Simulation summary

Crystal; Space group; Method; Lattice constant a [Å]; Lattice constant b [Å]; Lattice constant c [Å]
GeSi2; P1; DFT-PBEsol; 3.902; 7.798; 8.721